Calculated properties

* Au8Zn2In (space group C2/m, monoclinic): DFT-r2SCAN (remark: doubtful: the k-mesh, or the interpolation on it, may be too coarse) length of lattice vector a 14.78 Å, unit-cell edge length b 4.056 Å, c-axis length 6.684 Å
* TlSbTe2 (space group R3m, rhombohedral): DFT-HSE06 calculated minimum direct band gap 0.605 eV
* NaLiZnS2 (space group P3m1, trigonal), -0.75% isotropic strain within the (0001) plane: WC harmonic mean of the directional hole effective masses 0.692 m0
* LaPdCuCd (space group R3m): DFT-HSE06 volume 22.0 Å3/atom